According to AM05, MoTa3Nb2C3 (space group P3m1) has a theoretical band gap of 0.00 eV.
At the DFT-r2SCAN level, Na2LiInCl6 (space group R3) shows an orientationally averaged electronic relative permittivity εr,∞ of 2.573, a directionally averaged long-wavelength refractive index of 1.604 and a birefringence n∥ − n⊥ relative to the optic axis of -0.066.
According to DFT-PBEsol, Ba2HfTiRh2Sb4 (space group C222) (remark: without LO-TO splitting) has an ω_max(Γ) of 278 cm⁻¹.
According to DFT-r2SCAN, Fe2YMg2 (space group I4/mmm) has a volume per atom of 19.8 A^3/atom.
At the PET-OMAD-S (machine-learned potential) level, La2CSe (space group P6_3/mmc) shows a lowest Γ-point phonon frequency excluding acoustic modes (imaginary reported as negative) of -72.29 cm⁻¹.
At the DFT-HSE06 level, LaIrGe (space group P63/mmc) (remark: doubtful: it includes the strain energy of another functional's geometry) shows a formation energy of -0.91 eV per atom.
According to r2SCAN+D3(BJ), GeF4 (space group I-43m) (at 1 GPa) has a lowest Γ-point phonon frequency excluding acoustic modes (imaginary reported as negative) of 161.8 cm⁻¹.
According to DFT-PBEsol, Hf2TiNi (space group P4mm) has a formation energy of -0.20 eV per atom.
At the SevenNet-l3i5 (machine-learned potential) level, InZnSc (space group F-43m) shows a B0 of 61 GPa.
At the PET-MAD-S 1.6 (machine-learned potential) level, Zn2MgO3 (space group I4/mmm) (+1.6% biaxial strain in the (001) plane) shows a total energy per atom referenced to zero strain of 3.889 meV per atom and a mean in-plane stress σ∥ (positive = tensile) of 3.898 GPa.
According to DFT-r2SCAN, MoW2Ta3 (space group Cmmm) has an average distance between Ta and its 8 nearest neighbours of 2.809 Å.
According to DFT-r2SCAN, Rb4HgP2 (space group R-3m) has a volume per atom of 40.2 A^3/atom.